Calculated properties

Q: What does RPBE give for H2O on Ru(0001) with one hcp-hollow O per four surface Ru atoms in a (2×2) arrangement (adsorbed as the whole molecule, 0.99 per square nanometre)?
A: The minimum O-Ru distance between adsorbate O and surface Ru is 2.36 Å.

Task: estimate the r2SCAN+rVV10 result for acetic acid (HAc) on a bare (110)-oriented RuAl substrate (adsorbed as the whole molecule, 1.00 per square nanometre).
Answer: minimum O-Ru distance between adsorbate O and surface Ru 2.21 Å, minimum C-Ru distance between adsorbate C and surface Ru 2.09 Å, minimum O-Al distance between adsorbate O and surface Al 1.93 Å, largest change in C–O bond distance upon adsorption 0.145 Å, largest change in C-C bond length on adsorption 0.006 Å and largest change in C–H bond distance upon adsorption 0.005 Å

Q: What does r2SCAN+rVV10 give for RuO4 adsorbed on bare RuO2(110) (coverage 0.85 per nm², intact) (remark: the slab's magnetism is unchecked; the slab's magnetism is probably much exaggerated)?
A: The minimum O-Ru distance between adsorbate O and surface Ru is 1.96 Å and the largest change in Ru–O bond distance upon adsorption is 0.114 Å.